{"compound": "α-cristobalite SiO2(101) slab bearing 4.9 NH2 per square nanometer of surface", "system": "loss peak (mostly the antisymmetric N-H stretch of weakly hydrogen-bonded NH2 bonded to Si) in the infrared difference spectrum (after less before, reacting groups only, field normal to the surface, 20 cm-1 line width) of the step N-H* + SiMe3(NMe2) → N-SiMe3* + HNMe2, lateral cell size 1.6 nm²", "method": "r2SCAN+rVV10", "remark": "such values missed their lab check in r2SCAN+rVV10; one of several forms of this termination; the product may have lower forms", "vibrational frequency in the harmonic approximation [1/cm]": 3609}
{"compound": "Si(110) with adsorbed H covering the rest of the surface", "system": "band of the umbrella of SiH3 bonded to Ge (one mode per cell) at the reacting site after the step SiH4(g) → SiH3* + H* (at two bonded surface atoms (bare Ge and bare Ge)), lateral cell size 1.3 nm²", "method": "DFT-PBEsol", "remark": "the product may have lower forms", "vibrational frequency in the harmonic approximation [1/cm]": 803}
{"compound": "NH2/NH-terminated β-Si3N4(0001) (6.0 NH2 nm⁻², 6.0 NH nm⁻²)", "system": "band of the scissor of NH2 bonded to two Si (one mode per cell) at the reacting site after the step N-MoF5* + NH3 → N-MoF4(NH2)* + HF (earlier: MoF6 binds at N-H and loses F as HF; one surface proton had also moved), lateral cell size 1.5 nm²", "method": "r2SCAN+rVV10", "remark": "such values missed their lab check in r2SCAN+rVV10; the product may have lower forms", "vibrational frequency in the harmonic approximation [1/cm]": 1575, "vibrational wavenumber in the harmonic approximation with hydrogen exchanged for deuterium [1/cm]": 1148}